With r2SCAN with HSE06 band edges, we obtain for Fe on the Al site in Ga7AlAs8 (F-43m) (ordered alloy) (remark: this method missed its lab check on levels) a zero-phonon line for electron capture in charge state 0 of 0.76 eV, a Franck–Condon relaxation energy on electron trapping by the 0 charge state of 0.09 eV and a PL FWHM (300 K, electron capture, initial charge 0) of 0.16 eV.
Calculations on Cr on the Si site in silicon carbodiimide nitride (Aea2) with DD-RSH-CAM (remark: this method missed its lab check on levels) yield a zero-phonon line for electron capture in charge state 0 of 4.81 eV, a Franck–Condon relaxation energy on electron trapping by the 0 charge state of 1.35 eV, a mean phonon energy of the q → q − 1 electron-capture transition with q = 0 of 108 meV, a S (Huang–Rhys, lower bound) for e⁻ capture at q = 0 of 12.4, a classical CC-diagram barrier to nonradiative electron trapping by a defect of charge 0 of 2.23 eV and a peak emission energy Eem for electron capture at charge 0 (if radiative) of 3.47 eV.
With r2SCAN with HSE06 band edges, we obtain for Br on O's site in HfZrO4 (P-1) (an ordered alloy, on the 2i site with 1 Hf + 2 Zr + 1 O neighbours at a mean 2.20 Å) (remark: this method missed its lab check on levels) a zero-phonon line for electron capture in charge state +3 of 4.24 eV, a Franck–Condon relaxation energy on electron trapping by the +3 charge state of 2.54 eV, a mean phonon energy of the q → q − 1 electron-capture transition with q = +3 of 50 meV, a S (Huang–Rhys, lower bound) for e⁻ capture at q = +3 of 50.3, a classical CC-diagram barrier to nonradiative electron trapping by a defect of charge +3 of 0.28 eV and a PL FWHM (300 K, electron capture, initial charge +3) of 0.97 eV.
Calculations on interstitial Ag in alpha-Ga2O3 (R-3c) with r2SCAN with HSE06 band edges (remark: a lower state may be missing) yield a zero-phonon line for electron capture in charge state +2 of 2.65 eV, a Franck–Condon relaxation energy on electron trapping by the +2 charge state of 1.06 eV, a mean phonon energy of the q → q − 1 electron-capture transition with q = +2 of 69 meV, a S (Huang–Rhys, lower bound) for e⁻ capture at q = +2 of 15.3, a classical CC-diagram barrier to nonradiative electron trapping by a defect of charge +2 of 0.60 eV and a PL FWHM (300 K, electron capture, initial charge +2) of 0.68 eV.
With DD-RSH-CAM, we obtain for In on Zn's site in zinc-blende ZnS (F-43m) (remark: a lower state may be missing; a charge may not be stable; this method missed its lab check on levels) a ZPL (h⁺ capture at q = 0) of 3.70 eV, a reorganization energy for hole capture by the q = 0 defect of 0.94 eV, an average phonon energy for hole capture in charge state 0 of 31 meV, a lower bound on the HR factor for hole capture at charge 0 of 30.6, a classical hole capture barrier (q = 0) of 2.02 eV and an emission maximum assuming radiative hole capture by a center of charge 0 of 2.76 eV.
Calculations on interstitial Ru in Ga3AlP4 (P-43m) (ordered alloy) with hybrid DFT (HSE06) (remark: a lower state may be missing; this method missed its lab check on levels) yield a zero-phonon line for electron capture in charge state +1 of 1.21 eV, a Franck–Condon relaxation energy on electron trapping by the +1 charge state of 0.20 eV, a mean phonon energy of the q → q − 1 electron-capture transition with q = +1 of 31 meV, a S (Huang–Rhys, lower bound) for e⁻ capture at q = +1 of 6.6, a classical CC-diagram barrier to nonradiative electron trapping by a defect of charge +1 of 1.26 eV and a peak emission energy Eem for electron capture at charge +1 (if radiative) of 1.01 eV.
With hybrid DFT (HSE06), we obtain for Ru on the Zr site in lead zirconate titanate 50/50 (R3m) a ZPL (h⁺ capture at q = -1) of 2.05 eV, a reorganization energy for hole capture by the q = -1 defect of 0.89 eV, an average phonon energy for hole capture in charge state -1 of 68 meV, a classical hole capture barrier (q = -1) of 0.38 eV, an emission maximum assuming radiative hole capture by a center of charge -1 of 1.17 eV and a PL FWHM (300 K, hole capture, initial charge -1) of 0.62 eV.
Calculations on interstitial Ti in rhombohedral Sb2Te3 (R-3m) with hybrid DFT (HSE06) (remark: an unsure finite-size correction; a lower state may be missing; a charge may not be stable; this method missed its lab check on levels) yield a zero-phonon line for electron capture in charge state +3 of 0.30 eV.
Calculations on Nb on the B site in Al7BN8 (Cm) (ordered alloy) with r2SCAN with HSE06 band edges yield a ZPL (h⁺ capture at q = +1) of 2.60 eV, a reorganization energy for hole capture by the q = +1 defect of 0.76 eV, an average phonon energy for hole capture in charge state +1 of 85 meV, a lower bound on the HR factor for hole capture at charge +1 of 9.0, a classical hole capture barrier (q = +1) of 1.10 eV and a PL FWHM (300 K, hole capture, initial charge +1) of 0.62 eV.
Calculations on Na on the Mg site in Mg3CdTe4 (P-43m) (ordered alloy) with r2SCAN+rVV10 with HSE06 band edges + a polaron self-interaction correction (remark: not converged with the cell's size; this method missed its lab check on levels) yield a zero-phonon line for electron capture in charge state 0 of 2.07 eV, a Franck–Condon relaxation energy on electron trapping by the 0 charge state of 0.37 eV, a mean phonon energy of the q → q − 1 electron-capture transition with q = 0 of 22 meV, a S (Huang–Rhys, lower bound) for e⁻ capture at q = 0 of 16.7, a classical CC-diagram barrier to nonradiative electron trapping by a defect of charge 0 of 1.95 eV and a PL FWHM (300 K, electron capture, initial charge 0) of 0.34 eV.
With r2SCAN with HSE06 band edges, we obtain for Re on the Mg site in MgZn3Se4 (P-43m) (ordered alloy) a zero-phonon line for electron capture in charge state +2 of 1.85 eV, a Franck–Condon relaxation energy on electron trapping by the +2 charge state of 0.21 eV, a mean phonon energy of the q → q − 1 electron-capture transition with q = +2 of 23 meV, a S (Huang–Rhys, lower bound) for e⁻ capture at q = +2 of 9.5, a classical CC-diagram barrier to nonradiative electron trapping by a defect of charge +2 of 3.13 eV and a PL FWHM (300 K, electron capture, initial charge +2) of 0.26 eV.
With hybrid DFT (HSE06), we obtain for C on the Ga site in luzonite-type Ga3AlAs4 (ordered alloy) (remark: a charge may not be stable; this method missed its lab check on levels) a ZPL (h⁺ capture at q = 0) of 1.22 eV, a reorganization energy for hole capture by the q = 0 defect of 0.15 eV, an average phonon energy for hole capture in charge state 0 of 30 meV, a lower bound on the HR factor for hole capture at charge 0 of 4.9, a classical hole capture barrier (q = 0) of 1.95 eV and an emission maximum assuming radiative hole capture by a center of charge 0 of 1.07 eV.
With hybrid DFT (HSE06), we obtain for interstitial Ti in InAl3P4 (P-43m) (ordered alloy) (remark: a lower state may be missing; this method missed its lab check on levels) a zero-phonon line for electron capture in charge state +2 of 1.44 eV, a Franck–Condon relaxation energy on electron trapping by the +2 charge state of 0.16 eV, a mean phonon energy of the q → q − 1 electron-capture transition with q = +2 of 41 meV, a S (Huang–Rhys, lower bound) for e⁻ capture at q = +2 of 3.8, a classical CC-diagram barrier to nonradiative electron trapping by a defect of charge +2 of 2.60 eV and a peak emission energy Eem for electron capture at charge +2 (if radiative) of 1.28 eV.
Calculations on Pd on the Mg site in magnesium aluminium oxide spinel (Fd-3m) with hybrid DFT (HSE06) yield a ZPL (h⁺ capture at q = -1) of 4.13 eV, a reorganization energy for hole capture by the q = -1 defect of 1.06 eV, an average phonon energy for hole capture in charge state -1 of 79 meV, a lower bound on the HR factor for hole capture at charge -1 of 13.4, a classical hole capture barrier (q = -1) of 2.22 eV and an emission maximum assuming radiative hole capture by a center of charge -1 of 3.07 eV.
Calculations on Ni on the Hf site in 1T-hafnium(IV) sulfide (P-3m1) with DD-RSH-CAM (remark: a charge may not be stable; this method missed its lab check on levels) yield a zero-phonon line for electron capture in charge state -1 of 1.68 eV, a Franck–Condon relaxation energy on electron trapping by the -1 charge state of 0.40 eV, a mean phonon energy of the q → q − 1 electron-capture transition with q = -1 of 26 meV, a S (Huang–Rhys, lower bound) for e⁻ capture at q = -1 of 15.5, a classical CC-diagram barrier to nonradiative electron trapping by a defect of charge -1 of 1.02 eV and a peak emission energy Eem for electron capture at charge -1 (if radiative) of 1.28 eV.
Calculations on Rh on the Si site in zircon-type ZrSiO4 with DD-RSH-CAM yield a zero-phonon line for electron capture in charge state 0 of 4.08 eV, a Franck–Condon relaxation energy on electron trapping by the 0 charge state of 1.08 eV, a mean phonon energy of the q → q − 1 electron-capture transition with q = 0 of 83 meV, a classical CC-diagram barrier to nonradiative electron trapping by a defect of charge 0 of 2.08 eV, a peak emission energy Eem for electron capture at charge 0 (if radiative) of 3.00 eV and a PL FWHM (300 K, electron capture, initial charge 0) of 0.73 eV.
Calculations on Na on the Ge site in zinc-blende GeSi (F-43m) with hybrid DFT (HSE06) (remark: not converged with the cell's size; a charge may not be stable) yield a ZPL (h⁺ capture at q = -1) of 0.55 eV, a reorganization energy for hole capture by the q = -1 defect of 0.18 eV, a classical hole capture barrier (q = -1) of 0.18 eV and an emission maximum assuming radiative hole capture by a center of charge -1 of 0.36 eV.
With hybrid DFT (HSE06), we obtain for interstitial Ni in Al2SbAs (P-4m2) (ordered alloy) (remark: a lower state may be missing; this method missed its lab check on levels) a zero-phonon line for electron capture in charge state +1 of 0.87 eV, a Franck–Condon relaxation energy on electron trapping by the +1 charge state of 0.21 eV, a mean phonon energy of the q → q − 1 electron-capture transition with q = +1 of 36 meV, a S (Huang–Rhys, lower bound) for e⁻ capture at q = +1 of 5.9, a classical CC-diagram barrier to nonradiative electron trapping by a defect of charge +1 of 0.50 eV and a peak emission energy Eem for electron capture at charge +1 (if radiative) of 0.65 eV.
Calculations on Ce on the Al site in InAl7N8 (Cm) (ordered compound, not a random alloy, Wyckoff site 2a, 4 × N at d_avg = 1.91 Å) with r2SCAN with HSE06 band edges (remark: not checked against measurements) yield a ZPL (h⁺ capture at q = 0) of 2.60 eV, a reorganization energy for hole capture by the q = 0 defect of 0.61 eV, an average phonon energy for hole capture in charge state 0 of 78 meV, a lower bound on the HR factor for hole capture at charge 0 of 7.8, a classical hole capture barrier (q = 0) of 1.64 eV and a PL FWHM (300 K, hole capture, initial charge 0) of 0.54 eV.
With hybrid DFT (HSE06), we obtain for Re on Nb's site in B-Nb2O5 (C2/c) a ZPL (h⁺ capture at q = +1) of 2.61 eV, a reorganization energy for hole capture by the q = +1 defect of 1.11 eV, an average phonon energy for hole capture in charge state +1 of 85 meV, a lower bound on the HR factor for hole capture at charge +1 of 13.1, a classical hole capture barrier (q = +1) of 0.51 eV and an emission maximum assuming radiative hole capture by a center of charge +1 of 1.50 eV.
With hybrid DFT (HSE06), we obtain for Ru on the Ga site in GaAlSb2 (P-4m2) (ordered alloy) a zero-phonon line for electron capture in charge state +1 of 0.69 eV, a Franck–Condon relaxation energy on electron trapping by the +1 charge state of 0.16 eV, a mean phonon energy of the q → q − 1 electron-capture transition with q = +1 of 18 meV, a S (Huang–Rhys, lower bound) for e⁻ capture at q = +1 of 8.8, a classical CC-diagram barrier to nonradiative electron trapping by a defect of charge +1 of 0.44 eV and a peak emission energy Eem for electron capture at charge +1 (if radiative) of 0.53 eV.
Calculations on Cd on the Sc site in ScAl7N8 (Cm) (ordered alloy) with hybrid DFT (HSE06) (remark: not checked against measurements) yield a zero-phonon line for electron capture in charge state 0 of 4.18 eV, a Franck–Condon relaxation energy on electron trapping by the 0 charge state of 0.60 eV, a mean phonon energy of the q → q − 1 electron-capture transition with q = 0 of 76 meV, a S (Huang–Rhys, lower bound) for e⁻ capture at q = 0 of 8.0, a classical CC-diagram barrier to nonradiative electron trapping by a defect of charge 0 of 5.30 eV and a peak emission energy Eem for electron capture at charge 0 (if radiative) of 3.58 eV.
Calculations on interstitial Si in GaAl3P4 (P-43m) (ordered alloy) with hybrid DFT (HSE06) (remark: a lower state may be missing; a charge may not be stable; this method missed its lab check on levels) yield a ZPL (h⁺ capture at q = +1) of 1.24 eV and a reorganization energy for hole capture by the q = +1 defect of 0.78 eV.
With r2SCAN with HSE06 band edges, we obtain for interstitial C in InAl3As4 (P-43m) (ordered alloy) (remark: a lower state may be missing) a zero-phonon line for electron capture in charge state +1 of 1.24 eV, a Franck–Condon relaxation energy on electron trapping by the +1 charge state of 0.49 eV and a PL FWHM (300 K, electron capture, initial charge +1) of 0.39 eV.
Calculations on Re on the In site in InAlP2 (P-4m2) with hybrid DFT (HSE06) yield a zero-phonon line for electron capture in charge state +1 of 1.49 eV, a Franck–Condon relaxation energy on electron trapping by the +1 charge state of 0.11 eV, a peak emission energy Eem for electron capture at charge +1 (if radiative) of 1.38 eV and a PL FWHM (300 K, electron capture, initial charge +1) of 0.17 eV.
Calculations on S on O's site in PbZrO3 (Pbam) (on the 4f site with 2 Zr neighbours at a mean 2.05 Å) with r2SCAN with HSE06 band edges (remark: an unsure finite-size correction; a lower state may be missing) yield a zero-phonon line for electron capture in charge state +6 of 2.71 eV, a Franck–Condon relaxation energy on electron trapping by the +6 charge state of 1.11 eV, a mean phonon energy of the q → q − 1 electron-capture transition with q = +6 of 47 meV, a classical CC-diagram barrier to nonradiative electron trapping by a defect of charge +6 of 0.58 eV and a PL FWHM (300 K, electron capture, initial charge +6) of 0.63 eV.
Calculations on Re on the Be site in bromellite (beryllium monoxide) with hybrid DFT (HSE06) yield a ZPL (h⁺ capture at q = 0) of 5.33 eV, a reorganization energy for hole capture by the q = 0 defect of 1.23 eV, an average phonon energy for hole capture in charge state 0 of 101 meV, a lower bound on the HR factor for hole capture at charge 0 of 12.1, a classical hole capture barrier (q = 0) of 3.43 eV and an emission maximum assuming radiative hole capture by a center of charge 0 of 4.10 eV.
Calculations on interstitial C in Zn4SeS3 (P-43m) (ordered alloy) with DD-RSH-CAM (remark: a lower state may be missing; this method missed its lab check on levels) yield a zero-phonon line for electron capture in charge state +1 of 2.16 eV, a Franck–Condon relaxation energy on electron trapping by the +1 charge state of 0.63 eV, a mean phonon energy of the q → q − 1 electron-capture transition with q = +1 of 60 meV, a S (Huang–Rhys, lower bound) for e⁻ capture at q = +1 of 10.5, a classical CC-diagram barrier to nonradiative electron trapping by a defect of charge +1 of 0.92 eV and a peak emission energy Eem for electron capture at charge +1 (if radiative) of 1.53 eV.
With DD-RSH-CAM, we obtain for Ag on Al's site in zinc-blende AlP (F-43m) a zero-phonon line for electron capture in charge state 0 of 1.47 eV, a Franck–Condon relaxation energy on electron trapping by the 0 charge state of 0.18 eV, a mean phonon energy of the q → q − 1 electron-capture transition with q = 0 of 42 meV, a S (Huang–Rhys, lower bound) for e⁻ capture at q = 0 of 4.4, a classical CC-diagram barrier to nonradiative electron trapping by a defect of charge 0 of 2.24 eV and a peak emission energy Eem for electron capture at charge 0 (if radiative) of 1.28 eV.
With r2SCAN+rVV10 with HSE06 band edges, we obtain for interstitial Ti in rhombohedral dibismuth triselenide (R-3m) (remark: a lower state may be missing; a charge may not be stable; this method missed its lab check on levels) a zero-phonon line for electron capture in charge state +4 of 0.51 eV.
With r2SCAN with HSE06 band edges, we obtain for interstitial Pt in cubic scandium sesquioxide (remark: a lower state may be missing) a zero-phonon line for electron capture in charge state +2 of 2.91 eV.
With hybrid DFT (HSE06), we obtain for Fe on the Li site in ferroelectric lithium metaniobate (remark: this method missed its lab check on levels) a ZPL (h⁺ capture at q = +1) of 3.18 eV, a reorganization energy for hole capture by the q = +1 defect of 1.03 eV, an average phonon energy for hole capture in charge state +1 of 74 meV, a lower bound on the HR factor for hole capture at charge +1 of 14.0, a classical hole capture barrier (q = +1) of 1.12 eV and an emission maximum assuming radiative hole capture by a center of charge +1 of 2.15 eV.